We ran DFT (LDA) on In<sub>2</sub>GaAl<sub>3</sub>Sb<sub>6</sub> (space group P-4m2, no. 115) and found that its formation enthalpy is -0.15 eV atom⁻¹.